RbAl(HPO3)2 (space group P-3m1) was studied in PBE0, where its band gap by PBE0 equals 6.98 eV.
Within DFT-r2SCAN, Ba2IrPt2 (space group Cmce) (remark: the magnetic order is undecided) is found to have a largest atomic moment of 0.30 μB, a magnetisation of 0.04 T, a size of the spin polarisation at Fermi level of 31 % and a lead of parallel spins over the best other order of -1 meV per magnetic atom.
Within DFT-r2SCAN, LaZrN2 (space group I41/amd) is found to have a magnetic moment of 0.00 μB/atom.
Within DFT-r2SCAN, NaMgAsO4 (space group Pnma) is found to have a formation energy of -2.11 eV/atom.
NaBH3 (space group R-3m) was studied in DFT-r2SCAN, where its density equals 1.30 g/cm³, its energy above competing phases equals 11 meV/atom and its cohesive energy equals 3.21 eV/atom.
the CaRuSi3 (100) surface (space group I4mm) was studied in DFT-r2SCAN, where its work function equals 3.90 eV.
Within Band-to-band tunnelling model with HSE06 gap and PBE momentum matrix elements, a 20-micron zincblende AlGaN2 film with a doping level of 5.5 x 10^15 cm^-3 is found to have a log10 of the tunnelling current at breakdown of -17.5 A/cm².
RuAl with 1.35% Au for Ru was studied in DFT-PBE, where its antiphase boundary energy on the glide plane equals 755 mJ/m², its antiphase boundary energy on the cross-slip plane equals 1015 mJ/m², its change of the lattice constant by the solute equals 0.111 % and its site-exchange energy equals 3.15 eV.
Si with Ga impurities at a level of 1×10¹⁵ atoms/cm³ was studied in VASP (PBEsol) (remark: the next with an even envelope), where its splitting to the next level equals 0 meV.
Within our DFT code (PBEsol), Si: silicon with 2 B and 1 Pt added, and 1 Si removed, in charge state −2, structure f22f92 is found to have an energy from the start of 0.50 eV.
NaLu2Ir (space group Fm-3m) was studied in DFT-PBE, where its volume equals 21.3 Å³/atom.
Within DFT-PBE, ZrCuSi2 (space group P4/nmm) is found to have a density of 5.61 g/cm³, an energy above competing phases of 17 meV/atom, a cohesive energy of 5.25 eV/atom and a states at Fermi level of 0.40 per eV per atom.
Within a fit to the RPA's screening (on r²SCAN's bands), LiAgF6 (space group P-31c) is found to have an inverse range of the screening of 1.30 Å⁻¹.
TlPbErO3 (space group Pnma) was studied in PBEsol, with faces that a learned potential relaxed and DFT didn't, where its formation energy of a 5 nm particle, from slabs that a learned potential relaxed and DFT didn't equals -1.923 eV per atom.
Within DFT-r2SCAN, GdPdP (space group P63/mmc) is found to have a theoretical band gap of 0.00 eV.
Ir Σ5(310) with Zr was studied in our DFT code (PBE), where its segregation energy equals -1.79 eV per solute, its embrittling potency equals -0.915 eV per solute, its segregation energy of the least bound solute equals -1.79 eV and its boundary expansion equals 1.09 Å.